the V-Ni compound V3Ni4 in I4/mmm, #139 (constrained to the Ta3Ni4 lattice) was studied in r²SCAN, where its D(E) averaged from about 0.2 eV below to about 0.2 eV above E_F equals 0.891 states/eV per atom.
Within r²SCAN, Ga5N2P2Sb in I-4m2 (remark: doubtful) is found to have a D(E) averaged from about 0.2 eV below to about 0.2 eV above E_F of 0.130 states/eV per atom.
Within PBEsol, the Hf-Sn compound HfSn2 in Cmcm, #63 (+3% shear, axes [001] and [010]) is found to have a D(E) averaged from about 0.2 eV below to about 0.2 eV above E_F of 0.369 states/eV per atom, a strain energy of 2.966 meV atom⁻¹ and a shearing stress of 1.402 GPa.
the W-Ir compound W3Ir in Pm-3n, #223 was studied in LDA, where its D(E) averaged from about 0.2 eV below to about 0.2 eV above E_F equals 0.987 states/eV per atom.